First-principles data

MS-B86bl predicts that a neutral Si vacancy (4-fold site) in YAlSi2 (space group P-3m1) (32-atom cell, from the pure elements) (remark: doubtful) has an energy of formation of 1.42 eV.

PET-MAD-S 1.6 (machine-learned potential) predicts that the 4H-metallic silver (112̄0) surface (7.2-Å-thick slab) has a surface energy σ of 1.10 J/m^2. In the lab, Ag (Fm-3m) shows a mean surface energy of 1.13 J/m² (solid-vapor interface).

PBEsol+DMFT gives Mn₃Sb₂ (space group R3̄m, no. 166) a largest persistent d-electron local moment in the paramagnet of 2.159 μB and an instantaneous d-shell moment (maximum over sites) of 2.755 μB.

HSE06 hybrid DFT predicts that the CaCs₂ClI₃ (010) surface (space group Immm, no. 71) (12.1-Å-thick slab) has a calculated minimum direct band gap of 4.811 eV.

GGA-PBEsol predicts that Li3Lu3Se5S (space group Cm) has a bulk modulus B0 of 48 GPa.

r²SCAN+D3(BJ) gives Bi substituting for Sn in SnPt4Se10 (space group P-3m1) (1 in 4) a unit-cell edge length a of 3.761 Å, a lattice parameter c of 26.80 Å, an avg. dopant–NN distance (6 neighbors) of 2.819 Å and a relative variation of the volume per atom of -0.662 %.

DFT-LDA predicts that AuAg₃Se₂ (space group R32, no. 155) has an average DOS within approximately ±0.2 eV of the Fermi level of 0.067 states/eV per atom.

r²SCAN+SOC predicts that Ag replacing Mg (Ag_Mg) in Pt₆Mg₂B (space group Fm3̄m, no. 225) (substituted fraction x = 1/8) (remark: doubtful: it includes the strain energy of another functional's geometry) has a substitutional energy of 2.57 eV.

r²SCAN+rVV10 predicts that the (11-20) surface of Sc4Ru2ZnGa (space group R-3m) (11.4 Å film) (remark: doubtful: it includes the strain energy of another functional's geometry) has a surface energy σ of 1.78 J/m^2.

PBEsol+D3 predicts that Ba5Sb2O2 (space group C2/m) has an electron effective mass of 0.59 mₑ.

GGA-PBEsol gives PbSr₂F₆ (space group Immm, no. 71) a cell volume per atom of 16.3 Å³/atom.

GGA-PBEsol predicts that P substituting for O (3-fold site) in NaLa2C3O9F (space group P-6m2) (1 in 27) has a cell spin magnetic moment of 1 μB and a largest single-site spin moment (m_max) of 0.218 μB.